We ran r2SCAN+D3(BJ) on PdTeIBr (P2$_{1}$/m) and found that its crystallographic density D$_{x}$ is 6.392 g/cc, its mean NN distance is 2.726 Å, its cell parameter a is 6.856 Å, its lattice constant b is 3.947 Å, its unit-cell edge length c is 9.112 Å and its angle β between the conventional lattice vectors a and c is 111.7 degrees.
When Zr3Pd2PtZn3In3 (Imm2) is calculated with r²SCAN, the crystallographic density D$_{x}$ is 9.490 g/cc, the mean NN distance is 2.811 Å, the cell parameter a is 4.647 Å, the lattice constant b is 13.95 Å, the unit-cell edge length c is 6.596 Å and the average distance from Pt to its 8 nearest neighbors is 2.843 Å.
We ran PBEsol on Cu$_{2}$PdHf$_{2}$ (I4/mmm) and found that its crystallographic density D$_{x}$ is 12.36 g/cc, its mean NN distance is 2.680 Å, its cell parameter a is 3.216 Å, its unit-cell edge length c is 15.34 Å and its average of the 14 shortest interatomic distances from the Hf site is 2.953 Å.
When NiZn$_{3}$Sr$_{2}$Si$_{4}$N$_{2}$ (C222) is calculated with r²SCAN, the crystallographic density D$_{x}$ is 4.867 g/cc, the mean NN distance is 2.127 Å, the cell parameter a is 5.652 Å, the lattice constant b is 12.26 Å, the unit-cell edge length c is 5.617 Å and the average distance from Ni to its 4 nearest neighbors is 2.293 Å.
In experiments on Ga (face-centred orthorhombic, Cmce), the density is 5.91 g/cm³ (293 K). We ran PBEsol on hcp Ga and found that its crystallographic density D$_{x}$ is 6.471 g/cc, its mean NN distance is 2.875 Å, its cell parameter a is 2.875 Å, its unit-cell edge length c is 5.000 Å and its average of the 12 shortest interatomic distances from the Ga site is 2.938 Å.
When LaGd2Al3Te6 (P1) is calculated with PBEsol, the crystallographic density D$_{x}$ is 6.761 g/cc, the mean NN distance is 2.841 Å, the cell parameter a is 6.065 Å, the lattice constant b is 7.533 Å, the unit-cell edge length c is 7.534 Å and the average distance from La to its 9 nearest neighbors is 3.221 Å.
We ran r²SCAN on TiHfN (P3m1) and found that its crystallographic density D$_{x}$ is 9.507 g/cc, its mean NN distance is 2.160 Å, its cell parameter a is 3.125 Å, its unit-cell edge length c is 4.965 Å and its average of the 3 shortest interatomic distances from the Ti site is 2.126 Å.
We ran r²SCAN on AlNb$_{2}$SiGe (Imm2) and found that its crystallographic density D$_{x}$ is 6.556 g/cc, its mean NN distance is 2.535 Å, its cell parameter a is 3.653 Å, its lattice constant b is 7.354 Å, its unit-cell edge length c is 5.912 Å and its average of the 8 shortest interatomic distances from the Nb site is 2.727 Å.